Computed values

SrMgTe$_{2}$ (R$\bar{3}$m) by DD-r²SCANH with spin-orbit coupling → theoretical VBM–CBM gap 2.7 eV
Cs2Ba4Hf3Ta2O16 (I4/mmm) by r²SCAN → net magnetic moment μ 0.0 μ_B/atom
Gd3CuO6 (P-1) by HSE06 → net magnetic moment μ 0.0 μ_B/atom
Pb$_{2}$Mn$_{5}$O$_{12}$ (P$\bar{1}$) by r²SCAN+rVV10 → heat of formation -1.9 eV atom⁻¹
V$_{12}$Re$_{3}$Ru (Pm$\bar{3}$m) by r²SCAN → heat of formation -0.3 eV atom⁻¹
Ba$_{12}$Ga$_{3}$AlTe$_{2}$O$_{24}$ (Cmmm) by G0W0@r²SCAN → theoretical G0W0 band gap 4.31 eV
(11$\bar{2}$0)-oriented Hf$_{3}$TaWSi$_{3}$N surface (P6$_{3}$22) by r²SCAN → vacuum work function 4.5 eV
Li$_{5}$Au$_{4}$ (P$\bar{3}$m1) by LDA → net magnetic moment μ 0.0 μ_B/atom